First-principles data

1. Al₅As₂P₃ (space group R3m, no. 160): PET-MAD-S 1.6 (machine-learned potential) volume per atom 21.5 A^3/atom
2. CaPdAu6 (space group I4/mmm): MS0 volume per atom 17.4 A^3/atom
3. RbYIn2Cl6 (space group R3): DFT (r2SCAN) volume per atom 34.2 A^3/atom
4. RuNi₂Ga₃ (space group P4/mmm, no. 123): DFT (r2SCAN) volume per atom 12.5 A^3/atom
5. LaCu₂Zn₂ (space group I4/mmm, no. 139), (110) in-plane biaxial strain of +3%: AM05 volume per atom 17.9 A^3/atom
6. Mg₂BiSbO₆ (space group R3̄, no. 148): SCAN+rVV10 volume per atom 12.5 A^3/atom
7. SnCd2Zn2Te5 (space group R3m): hybrid DFT (HSE06) volume per atom 34.5 A^3/atom
8. Mg₃ZnSe₄ (space group R3̄m, no. 166): DFT (r2SCAN) volume per atom 20.1 A^3/atom